DFT results

Q: What does PET-MAD-S 1.6 (machine-learned potential) give for BaSrAl4Se4Te4 in C222?
A: The lowest Γ-point phonon frequency excluding acoustic modes (imaginary reported as negative) is 22.26 cm^-1.